Computed values

Compound; Space group; Theory; Result
Fe2Rh3Pt3; Pmmm; DFT (r2SCAN); "magnitude of ms(Fe) with SOC 3.46 μ_B; magnitude of ms(Rh) with SOC 0.44 μ_B; magnitude of ms(Pt) with SOC 0.22 μ_B; total spin magnetization with SOC 8.53 μB per formula unit"
C12H9InO6; Pmc2_1; hybrid DFT (HSE06); "calculated min. direct gap 3.20 eV; bandgap calculated with spin–orbit coupling (SOC) 3.20 eV"
KLaP4O12; P2_1; DFT (r2SCAN); "abs(CQ) for La 26.9 MHz; highest zero-field quadrupole resonance frequency of the La nuclei 5.30 MHz"
Au5Zn4Bi; P4/mmm; DFT (r2SCAN); "colour parameter L* 90; CIELAB a* 0.00; b* value 0.00; CIELAB chroma C* 0.00"
BiFe2OsO8; Cmmm; r2SCAN+U; cell volume per atom 11.5 Å³/atom
TiP2; I4/mcm; DFT (r2SCAN); cell volume per atom 15.1 Å³/atom
CmP3O9·3H2O; P-6; DFT (r2SCAN); "absolute local spin moment on curium including SOC 6.40 μ_B; total spin magnetization with SOC 6.84 μB per formula unit"
CsAgPdF6; P312; DFT (r2SCAN); cell volume per atom 20.8 Å³/atom
ScNi2Rh; P4/mmm; DFT (r2SCAN); "mean Sc Bader volume 9.2 Å³; mean Ni Bader volume 13.2 Å³; mean Rh Bader volume 17.6 Å³"
Ni3ZnSi2; P1; DFT (r2SCAN); (ρλ)_max (worst transport axis) 22.3 ×10⁻¹⁶ Ω m²
La3NiIn; C2/m; DFT (r2SCAN); "plasma energy ħω_p 2.22 eV; rms band velocity at the Fermi level 2.80 ×10⁵ m/s; ρλ 29.4 ×10⁻¹⁶ Ω m²; ħω_p,min 2.06 eV; largest intraband plasma frequency 2.41 eV; ρ0λ along the best axis 24.9 ×10⁻¹⁶ Ω m²"
FrGdSe2; R-3m; r2SCAN+rVV10; electron effective mass 0.52 mₑ